{"formula": "reaction Ru(Me-amd)2* + O* → Ru(Me-amd)* + CH3NC(CH3)(O)NCH3* on Ru(10-15)", "case": "Me-amd: N,N'-dimethylacetamidinate", "xc": "r2SCAN+rVV10//rev-vdW-DF2", "remark": "the same calculation in rev-vdW-DF2 missed its lab check; the saddle is only one stage's, and another may be higher; the barrier may be too low, as DFT didn't follow the whole path; the barrier may be far too high, as the path may not begin at the reactant's lowest pose; DFT didn't follow the whole path", "energy barrier measured from the isolated adsorbed reactants [eV]": 1.99}
{"formula": "step N2H4* + Cl* → NH2NH* + HCl* on Mo(110) with a preadsorbed Cl coverage of 8.9 nm⁻²", "case": "1.12 nm² cell", "xc": "optB88-vdW//rev-vdW-DF2", "remark": "the same calculation in rev-vdW-DF2 missed its lab check on clean surfaces' barriers; the layer rearranges into a higher form than its reference, and a lower one may exist; the barrier may be too high, as the path starts above the reactants' lowest state", "energy barrier measured from the isolated adsorbed reactants [eV]": 0.81, "activation energy of the reverse reaction from the separately adsorbed products [eV]": 0.70}